First-principles data

compound  case  theory  remark  result
S vacancy with added O near the interface of amorphous Al$_2$O$_3$ on monolayer MoS$_2$  1.5 Å from interface 1 in monolayer MoS$_2$  HISS  one site in one model; not checked against measurements  binding energy (positive if bound) relative to a free O atom (charge 0 before and after) 6.67 eV; binding energy (positive if bound) relative to a free O atom (Fermi level at the VBM of monolayer MoS2) 6.60 eV; binding energy (positive if bound) relative to a free O atom (Fermi level at mid-gap of monolayer MoS2) 6.67 eV; binding energy (positive if bound) relative to a free O atom (Fermi level at the CBM of monolayer MoS2) 5.50 eV
an N vacancy with added O near the interface of Si3N4 on the polar faces of GaN  1.2 Å into the amorphous Si3N4 from interface 1, the Ga face, (0001), of GaN against Si3N4  HSE06  one site in one model; not checked against measurements  binding energy (positive if bound) relative to a free O atom (charge +1 before and after) 8.70 eV; binding energy (positive if bound) relative to a free O atom (Fermi level at the VBM of GaN) 6.99 eV; binding energy (positive if bound) relative to a free O atom (Fermi level at mid-gap of GaN) 8.70 eV; binding energy (positive if bound) relative to a free O atom (Fermi level at the CBM of GaN) 7.89 eV